{"compound": "NaGaGeO4", "space_group": "R3", "method": "r²SCAN", "self-trapping energy for holes [eV]": 0.96, "hole polaron level above the VBM [eV]": 2.38}
{"compound": "Bi2SiO5", "space_group": "Cmc21", "method": "r²SCAN", "self-trapping energy for holes [eV]": 0.33, "hole polaron level above the VBM [eV]": 1.15}
{"compound": "monoclinic Na2(NO2)(NO3)", "space_group": "C2, monoclinic", "method": "r²SCAN", "self-trapping energy for holes [eV]": 1.70, "hole polaron level above the VBM [eV]": 3.30}
{"compound": "Ac4Be3O9", "space_group": "R32", "method": "r²SCAN", "self-trapping energy for holes [eV]": 1.39, "hole polaron level above the VBM [eV]": 2.15, "O-site self-trapped hole (STH) level above the valence band edge [eV]": 2.15}
{"compound": "Al2GeSiAs2O12", "space_group": "Cmm2", "method": "r²SCAN", "self-trapping energy for holes [eV]": 0.11, "hole polaron level above the VBM [eV]": 0.75}
{"compound": "trigonal SnHPO3", "space_group": "P-3, trigonal", "method": "r2SCAN+rVV10", "self-trapping energy for holes [eV]": 0.04, "hole polaron level above the VBM [eV]": 0.79}
{"compound": "AlO", "space_group": "P63/mmc", "method": "r2SCAN+rVV10", "remark": "no self-trapped carrier was found", "self-trapping energy for holes [eV]": 0.00}
{"compound": "Na16Li4H2(CH3)(CN2)8(NH2)", "space_group": "P1", "method": "r2SCAN+rVV10", "self-trapping energy for holes [eV]": 1.63, "hole polaron level above the VBM [eV]": 3.26}
{"compound": "monoclinic Si22BAsO48", "space_group": "C2, monoclinic", "method": "r²SCAN", "self-trapping energy for holes [eV]": 1.06, "hole polaron level above the VBM [eV]": 2.44}
{"compound": "Bi4Ge3O12", "space_group": "I-43d", "method": "r²SCAN", "self-trapping energy for holes [eV]": 0.35, "hole polaron level above the VBM [eV]": 0.98}
{"compound": "Ca15LaHf15AsO48", "space_group": "P1", "method": "r²SCAN", "self-trapping energy for holes [eV]": 1.11, "hole polaron level above the VBM [eV]": 2.40}
{"compound": "cubic Ca4Ga6O13", "space_group": "I-43m, cubic", "method": "r²SCAN", "self-trapping energy for holes [eV]": 0.89, "hole polaron level above the VBM [eV]": 1.96, "O-site self-trapped hole (STH) level above the valence band edge [eV]": 1.96}